Simulation summary

* initially clean Mo(211) after adsorption of 2.1 S atoms per nm², cell area 0.97 nm²: r²SCAN+rVV10 (remark: from a provisional projection; r2SCAN+rVV10's magnetism here may be an artefact) arithmetic mean of the S-Mo ICOHP over added S atoms bonded to 4 Mo -2.41 eV, mean S-Mo bond order (ICOBI) for added S bonded to 4 Mo 0.38